First-principles data

crystal  functional  remark  reaction energy (each species adsorbed separately) [eV]
step in which adsorbed CH₂CHCCH₂O and adsorbed O react to give adsorbed CHCHCCH₂O and adsorbed OH on Ru(10-11)  r2SCAN+rVV10//rev-vdW-DF2  not checked against measurements  0.33